First-principles data

InScZnO4(11-20) in R3m, no. 160, 5.1 Å film; GGA-PBEsol; electron affinity: 3.66 eV
bismuth(III) phosphate(001) in Cmcm, no. 63, 3.6 Å film; HSE06@PBE; electron affinity: 3.60 eV
GaAl3AsSb3(11-20) in R3m, no. 160, 4.3 Å film; r2SCAN+rVV10; electron affinity: 3.69 eV
stishovite (silicon dioxide), (110) face, 8.9 Å film; HSE06@PBE; electron affinity: 3.52 eV; vs measured: SiO2 (amorphous): electron affinity = 0.9 eV (300 K, approximate)